When wurtzite AlN with Sr on 25% of the cation sites and Ge on 25% of the cation sites (stress-free, one quasi-random Al24Sr12Ge12N48 cell) is calculated with hybrid DFT (HSE06), the ε<sub>⊥</sub>(0) relative to c at fixed strain is 10.66 and the static dielectric constant parallel to c at constant strain, ε<sub>∥</sub>^S is 12.97.